{"formula": "the gas-phase dissociative ionization e⁻ + InCl2(NEtMe) → InCl(NEtMe) + Cl⁺ + 2 e⁻", "xc": "B2GP-PLYP-D3(BJ)//ωB97X-D3(BJ)", "remark": "not checked against measurements", "thermochemical threshold at 0 K [eV]": 16.52}